| Crystal | Symmetry | Functional | Result |
|---|---|---|---|
| tetragonal YRe4B4 | P4_2/nmc | r2SCAN | unscreened free-carrier plasma energy ħω_p 3.41 eV; minimum unscreened ħω_p over polarizations 1.95 eV; lowest plasmon energy 22.08 eV; total solar absorptance of an opaque surface 39 %; luminous transmittance T_lum for a 10 nm thin film 21 %; hyperbolic window width 0.00 eV |
| monoclinic Mg2Pd3Ga2 | C2/m | r2SCAN | unscreened free-carrier plasma energy ħω_p 5.96 eV; minimum unscreened ħω_p over polarizations 5.30 eV; lowest plasmon energy 13.01 eV; localized surface plasmon resonance quality factor −ε1/ε2 at 633 nm 0.67; total solar absorptance of an opaque surface 34 %; luminous transmittance T_lum for a 10 nm thin film 34 % |
| cubic ZrRu2 | Fd-3m | r2SCAN | unscreened free-carrier plasma energy ħω_p 2.58 eV; minimum unscreened ħω_p over polarizations 2.53 eV; lowest plasmon energy 10.22 eV; localized surface plasmon resonance quality factor −ε1/ε2 at 633 nm 0.23; total solar absorptance of an opaque surface 29 %; luminous transmittance T_lum for a 10 nm thin film 8 % |
| tetragonal Pd7Ge2Sb | I4/mmm | r2SCAN | unscreened free-carrier plasma energy ħω_p 4.93 eV; minimum unscreened ħω_p over polarizations 4.59 eV; lowest plasmon energy 13.58 eV; localized surface plasmon resonance quality factor −ε1/ε2 at 633 nm 0.14; total solar absorptance of an opaque surface 39 %; luminous transmittance T_lum for a 10 nm thin film 25 % |
| La4Sb2AsSe | P2/m | r2SCAN+rVV10 | unscreened free-carrier plasma energy ħω_p 3.13 eV; lowest plasmon energy 0.91 eV; width Δ(ħω) of the transparency band above the plasmon 0.24 eV; total solar absorptance of an opaque surface 65 %; luminous transmittance T_lum for a 10 nm thin film 46 %; hyperbolic window width 0.00 eV |
| hexagonal MnFeSi | P-62m | r2SCAN | unscreened free-carrier plasma energy ħω_p 3.29 eV; minimum unscreened ħω_p over polarizations 2.89 eV; lowest plasmon energy 20.82 eV; total solar absorptance of an opaque surface 45 %; luminous transmittance T_lum for a 10 nm thin film 19 %; hyperbolic window width 0.00 eV |
| tetragonal Ti4AlSi7 | I-4m2 | r2SCAN | unscreened free-carrier plasma energy ħω_p 2.53 eV; minimum unscreened ħω_p over polarizations 1.68 eV; lowest plasmon energy 19.09 eV; total solar absorptance of an opaque surface 46 %; luminous transmittance T_lum for a 10 nm thin film 17 %; hyperbolic window width 0.00 eV |
| orthorhombic Y6AgGa5 | Cmmm | r2SCAN | unscreened free-carrier plasma energy ħω_p 2.88 eV; minimum unscreened ħω_p over polarizations 2.76 eV; lowest plasmon energy 13.29 eV; localized surface plasmon resonance quality factor −ε1/ε2 at 633 nm 0.06; total solar absorptance of an opaque surface 42 %; luminous transmittance T_lum for a 10 nm thin film 19 % |
| orthorhombic CaRu2CP | Cmcm | r2SCAN | unscreened free-carrier plasma energy ħω_p 3.50 eV; minimum unscreened ħω_p over polarizations 3.31 eV; lowest plasmon energy 18.43 eV; total solar absorptance of an opaque surface 50 %; luminous transmittance T_lum for a 10 nm thin film 29 %; hyperbolic window width 0.00 eV |
| tetragonal Pt3Si | P4/mbm | r2SCAN | unscreened free-carrier plasma energy ħω_p 1.98 eV; minimum unscreened ħω_p over polarizations 1.87 eV; lowest plasmon energy 18.86 eV; total solar absorptance of an opaque surface 42 %; luminous transmittance T_lum for a 10 nm thin film 19 %; hyperbolic window width 0.00 eV |
| tetragonal Ba2MgZn4Si3 | P-4m2 | r2SCAN | unscreened free-carrier plasma energy ħω_p 3.34 eV; minimum unscreened ħω_p over polarizations 1.90 eV; lowest plasmon energy 12.11 eV; total solar absorptance of an opaque surface 48 %; luminous transmittance T_lum for a 10 nm thin film 21 %; hyperbolic window width 0.28 eV |
| orthorhombic Lu2FeB6 | Pbam | r2SCAN | unscreened free-carrier plasma energy ħω_p 1.86 eV; minimum unscreened ħω_p over polarizations 1.63 eV; lowest plasmon energy 21.15 eV; total solar absorptance of an opaque surface 52 %; luminous transmittance T_lum for a 10 nm thin film 26 %; hyperbolic window width 0.00 eV |
| orthorhombic Sr2AgIn5 | Cmcm | r2SCAN | unscreened free-carrier plasma energy ħω_p 3.27 eV; minimum unscreened ħω_p over polarizations 2.50 eV; lowest plasmon energy 10.56 eV; localized surface plasmon resonance quality factor −ε1/ε2 at 633 nm 0.23; total solar absorptance of an opaque surface 37 %; luminous transmittance T_lum for a 10 nm thin film 19 % |
| Ca3Pt2Sb3 | Cmcm | r2SCAN | unscreened free-carrier plasma energy ħω_p 2.83 eV; minimum unscreened ħω_p over polarizations 2.41 eV; lowest plasmon energy 13.49 eV; total solar absorptance of an opaque surface 56 %; luminous transmittance T_lum for a 10 nm thin film 31 %; hyperbolic window width 0.00 eV |
| tetragonal Ni4PtZn5 | P4/mmm | r2SCAN | unscreened free-carrier plasma energy ħω_p 6.03 eV; minimum unscreened ħω_p over polarizations 5.57 eV; lowest plasmon energy 13.12 eV; localized surface plasmon resonance quality factor −ε1/ε2 at 633 nm 0.56; total solar absorptance of an opaque surface 37 %; luminous transmittance T_lum for a 10 nm thin film 34 % |
| monoclinic Hf2Ni2Cu3 | C2/m | r2SCAN | unscreened free-carrier plasma energy ħω_p 4.12 eV; minimum unscreened ħω_p over polarizations 3.64 eV; lowest plasmon energy 14.91 eV; localized surface plasmon resonance quality factor −ε1/ε2 at 633 nm 0.08; total solar absorptance of an opaque surface 38 %; luminous transmittance T_lum for a 10 nm thin film 26 % |
| Mg2NiAu4 | I4/mmm | r2SCAN | unscreened free-carrier plasma energy ħω_p 4.08 eV; minimum unscreened ħω_p over polarizations 3.45 eV; lowest plasmon energy 8.73 eV; localized surface plasmon resonance quality factor −ε1/ε2 at 633 nm 0.40; total solar absorptance of an opaque surface 31 %; luminous transmittance T_lum for a 10 nm thin film 18 % |
| tetragonal Ti4CrIr3 | P4/mmm | r2SCAN | unscreened free-carrier plasma energy ħω_p 4.02 eV; minimum unscreened ħω_p over polarizations 2.32 eV; lowest plasmon energy 12.28 eV; total solar absorptance of an opaque surface 43 %; luminous transmittance T_lum for a 10 nm thin film 19 %; hyperbolic window width 0.00 eV |
| orthorhombic CrAl2 | Cmcm | r2SCAN | unscreened free-carrier plasma energy ħω_p 3.69 eV; minimum unscreened ħω_p over polarizations 0.92 eV; lowest plasmon energy 17.98 eV; total solar absorptance of an opaque surface 47 %; luminous transmittance T_lum for a 10 nm thin film 21 %; hyperbolic window width 0.28 eV |
| tetragonal YAu8 | I4/mmm | r2SCAN | unscreened free-carrier plasma energy ħω_p 5.28 eV; minimum unscreened ħω_p over polarizations 4.82 eV; lowest plasmon energy 10.82 eV; localized surface plasmon resonance quality factor −ε1/ε2 at 633 nm 1.4; total solar absorptance of an opaque surface 29 %; luminous transmittance T_lum for a 10 nm thin film 45 % |
| orthorhombic YPdSi2 | Cmcm | r2SCAN | unscreened free-carrier plasma energy ħω_p 4.85 eV; minimum unscreened ħω_p over polarizations 3.90 eV; lowest plasmon energy 16.58 eV; localized surface plasmon resonance quality factor −ε1/ε2 at 633 nm 0.00; total solar absorptance of an opaque surface 43 %; luminous transmittance T_lum for a 10 nm thin film 29 % |
| tetragonal Sc5ZnAl4 | P4/mmm | r2SCAN | unscreened free-carrier plasma energy ħω_p 3.24 eV; minimum unscreened ħω_p over polarizations 2.26 eV; lowest plasmon energy 14.29 eV; localized surface plasmon resonance quality factor −ε1/ε2 at 633 nm 0.03; total solar absorptance of an opaque surface 44 %; luminous transmittance T_lum for a 10 nm thin film 19 % |
| rhombohedral SrNiIrCu | R3m | r2SCAN | unscreened free-carrier plasma energy ħω_p 3.15 eV; minimum unscreened ħω_p over polarizations 1.75 eV; lowest plasmon energy 7.19 eV; total solar absorptance of an opaque surface 49 %; luminous transmittance T_lum for a 10 nm thin film 24 %; hyperbolic window width 0.00 eV |
| rhombohedral Ti2GeN | R-3m | r2SCAN | unscreened free-carrier plasma energy ħω_p 5.32 eV; minimum unscreened ħω_p over polarizations 4.10 eV; lowest plasmon energy 16.25 eV; total solar absorptance of an opaque surface 39 %; luminous transmittance T_lum for a 10 nm thin film 24 %; hyperbolic window width 0.00 eV |